gallium nitride, Ag_Ga defect, charge -1, spin 1/2, about C3v symmetry, nucleus: N with 4 Ga at 1.96 Å, 5.35 Å from the atom with the most spin by DFT-HSE06 => smallest-magnitude principal value of the ¹⁴N hyperfine tensor 4.45 MHz, ¹⁴N principal hyperfine coupling constant (middle by magnitude) 4.45 MHz, principal ¹⁴N hyperfine coupling constant of largest magnitude 5.76 MHz, core spin-polarisation contribution to the ¹⁴N Fermi contact term -0.25 MHz
aluminum nitride, (Li_Al–Hf_Al) defect complex, charge 0, spin 1/2, about C1 symmetry, nucleus: N with 4 Al at 1.88 to 1.90 Å, 2.89 Å from the atom with the most spin by DFT-HSE06 => smallest-magnitude principal value of the ¹⁴N hyperfine tensor 0.88 MHz, ¹⁴N principal hyperfine coupling constant (middle by magnitude) 0.89 MHz, principal ¹⁴N hyperfine coupling constant of largest magnitude 9.15 MHz, core spin-polarisation contribution to the ¹⁴N Fermi contact term -2.58 MHz
β-silicon nitride in P63/m, Hg_Si defect, charge -3, spin 1/2, about Cs symmetry, nucleus: N with 2 Si at 1.64 Å and 1 Hg at 2.42 Å, 2.42 Å from the atom with the most spin, mean of 2 alike by DFT-HSE06 (remark: this charge is never the stable one) => smallest-magnitude principal value of the ¹⁴N hyperfine tensor 2.67 MHz, ¹⁴N principal hyperfine coupling constant (middle by magnitude) 2.75 MHz, principal ¹⁴N hyperfine coupling constant of largest magnitude 8.38 MHz, core spin-polarisation contribution to the ¹⁴N Fermi contact term -1.71 MHz
h-BN in P63/mmc, C on B's site next to a vacancy of B, at the measured lattice, charge 0, spin 1, about Cs symmetry, nucleus: N with 2 B at 1.39 to 1.41 Å, 2.73 Å from the atom with the most spin by DFT-HSE06 (remark: not fully relaxed) => smallest-magnitude principal value of the ¹⁴N hyperfine tensor 31.6 MHz, ¹⁴N principal hyperfine coupling constant (middle by magnitude) 33.6 MHz, principal ¹⁴N hyperfine coupling constant of largest magnitude 87.8 MHz, core spin-polarisation contribution to the ¹⁴N Fermi contact term -18.3 MHz